DFT results

| Formula | Space group | Method | Remark | net magnetization [μB/atom] |
|---|---|---|---|---|
| LiHoSn<sub>2</sub>Te<sub>4</sub> | Cmmm, orthorhombic | r²SCAN | 4f moments left out | 0.00 |
| NiAs-type PtPb | - | LDA | - | 0.00 |
| Sc<sub>3</sub>VO | P4/mmm, tetragonal | r²SCAN | - | 0.00 |
| half-Heusler MgPtSb | F-43m, cubic | r²SCAN | - | 0.00 |
| SrCu<sub>2</sub>Si | P6<sub>3</sub>/mmc, hexagonal | r²SCAN | - | 0.00 |
| Rh<sub>2</sub>Au<sub>2</sub>Zn<sub>3</sub> | I4/mmm, tetragonal | r²SCAN | - | 0.00 |
| K<sub>2</sub>NiSb<sub>2</sub> | Cmcm, orthorhombic | r²SCAN | - | 0.00 |
| Na3CdSbO5 | P-1 | r²SCAN | - | 0.00 |
| Pd<sub>2</sub>ZnSi | P2<sub>1</sub>/m, monoclinic | r²SCAN | - | 0.00 |
| Mg<sub>5</sub>Cd<sub>3</sub>GaSe<sub>9</sub> | P1, triclinic | HSEsol | - | 0.00 |
| Hf<sub>2</sub>GeO<sub>6</sub> | I4<sub>1</sub>/a, tetragonal | r²SCAN | - | 0.00 |
| AgPtO<sub>2</sub> | Pmmm, orthorhombic | r²SCAN | - | 0.00 |